Calculated properties

crystal & space group & case & functional & remark & highest zone-center phonon [cm-1] \\
\hline
AlAuCd$_2$Se$_4$ & I$\bar{4}$2m & - & PET-MAD-S 1.6 (machine-learned potential) & without LO-TO splitting & 340 \\
CoCu$_2$ & P$\bar{3}$m1 & - & PBEsol & without LO-TO splitting & 276 \\
Ca$_4$CdPd$_4$Zn & C2/m & - & PET-OMat-S (machine-learned potential) & without LO-TO splitting & 203 \\
AlB2-type HfB2 & P6/mmm & +1% uniaxial strain along [1-100] & SOGGA & without LO-TO splitting & 830 \\
C$_4$TaTi$_2$V & R$\bar{3}$m & - & MACE-MPA-0 (machine-learned potential) & without LO-TO splitting & 720 \\
CsBeAs & P63/mmc & - & PBEsol & without LO-TO splitting & 524 \\
AuGe$_2$Zr & P4/mmm & - & PET-OMAD-S (machine-learned potential) & without LO-TO splitting & 216 \\
CGa$_3$GeN$_3$ & Pm & at 4.5 GPa & r2SCAN & without LO-TO splitting & 774 \\
ZrVC & P21/m & - & HSE06 & without LO-TO splitting & 684 \\
Cu$_4$InLa & F$\bar{4}$3m & -2% biaxial strain in the (001) plane & PET-OMat-S (machine-learned potential) & without LO-TO splitting & 225 \\
CsNa$_2$NbO$_4$ & I$\bar{4}$2m & -1% biaxial strain in the (001) plane & r2SCAN+D3(BJ) & without LO-TO splitting & 817 \\
AuBa$_2$ & P$\bar{3}$m1 & +3% shear strain between [11-20] and [0001] & PBEsol & without LO-TO splitting & 90 \\